First-principles data

At the rev-vdW-DF2 level, solid Sc(C12H19N2)3 (C12H19N2 has SMILES CC(C)N=C(C#CC1CC1)[N-]C(C)C) (molecular crystal, P-1, Z = 2 per primitive cell, hypothetical packing taken from the Ho analogue, ordered model of a disordered structure) shows an average Sc–N bond length of 2.226 angstrom, a shortest intermolecular C···H distance of 2.64 angstrom, a closest approach of hydrogen atoms in different molecules of 2.11 angstrom and a closest approach of carbon atoms in different molecules of 3.43 angstrom.